Simulation summary

## Li and Ta co-doped wurtzite GaN (4.17% and 4.17% of cation sites, respectively), fully relaxed, single Ga44Li2Ta2N48 SQS
DFT (LDA) results
remark: not checked against measurements
lattice constant a: 3.168 Å
lattice constant c: 5.143 Å

## P on Si's site with added H near the interface of nitrided SiO2 on 4H-SiC(11-20), 2.2 Å from interface 1, 4H-SiC side
hybrid DFT (HSE06) results
remark: one site in one model; its depth differs with its charge; not checked against measurements
binding energy (positive if bound) relative to interstitial H 6.8 Å into the 4H-SiC (Fermi level at the VBM of 4H-SiC): 1.68 eV
binding energy (positive if bound) relative to interstitial H 6.8 Å into the 4H-SiC (Fermi level at mid-gap of 4H-SiC): 1.68 eV
binding energy (positive if bound) relative to interstitial H 6.8 Å into the 4H-SiC (Fermi level at the CBM of 4H-SiC): 0.86 eV

## Os [P6_3/mmc, No. 194], F bound to a monovacancy, nearest neighbors of F: 3 Os
DFT (r2SCAN) results
shortest F-Os distance: 2.15 Å
distance of F from the nearest ideal Os site (a vacated one): 0.80 Å

## H_O (one H on an O site) in amorphous In-Ga-Zn oxide with In:Ga:Zn = 2:1:1, averaged across sites
HSE06 + transition-state theory with r2SCAN prefactors results
remark: a learned potential made the glass; not checked against measurements
log10 of the lowest-barrier hop's rate per second (charge +1, H moves among the metals, at 100 °C): -9.5
log10 of the lowest-barrier hop's rate per second (charge +1, H moves among the metals, at 400 °C): 0.6